First-principles data

Calculations on Al1 Au6 Se2 (P2<sub>1</sub>/m, #11) with r²SCAN yield a volume of 20.9 Å³ per atom.
Calculations on As1 Mg1 Tl1 (P2<sub>1</sub>/m, #11) with r²SCAN yield a volume of 25.6 Å³ per atom.
With r²SCAN, we obtain for Li3Nb16O32 (P-1) a volume of 11.3 Å³ per atom.
Calculations on Ag16 Al7 B8 Se32 Tl1 (P-4, #81) with HSEsol yield a volume of 21.4 Å³ per atom.
With r2SCAN+rVV10, we obtain for Ni1 Sr1 (P6<sub>3</sub>/mmc, #194) (non-spin-polarized) a volume of 28.0 Å³ per atom.
Calculations on Ga16 Sb1 Y7 (Cm, #8) with r²SCAN yield a volume of 21.3 Å³ per atom.
Calculations on O6 V3 Y1 (C2/m, #12) with r²SCAN yield a volume of 11.8 Å³ per atom.
Calculations on Ca8GaGe3 (Pm-3m) with PBEsol yield a volume of 30.4 Å³ per atom.
With r²SCAN, we obtain for W9Al (P4/m) a volume of 15.8 Å³ per atom.
With r2SCAN+rVV10, we obtain for As1 N26 Sb3 (P-1, #2) a volume of 15.0 Å³ per atom.
With r²SCAN, we obtain for Ag1 C12 Hf16 S8 (P-3m1, #164) a volume of 15.5 Å³ per atom.
Calculations on Li1 Se2 Si1 (P-1, #2) with r²SCAN yield a volume of 23.7 Å³ per atom.
Calculations on Ta4InGaSnC2 (P3m1) with r²SCAN yield a volume of 16.0 Å³ per atom.
Calculations on Bi1 O1 S1 (I4/mmm, #139) with r2SCAN+rVV10 yield a volume of 18.7 Å³ per atom.
With r²SCAN, we obtain for Al2 As4 Cd1 In2 S4 Zn3 (Cmm2, #35) a volume of 23.2 Å³ per atom.
Calculations on Mg1 N4 Re1 Sc1 (Pnma, #62) with r²SCAN yield a volume of 12.7 Å³ per atom.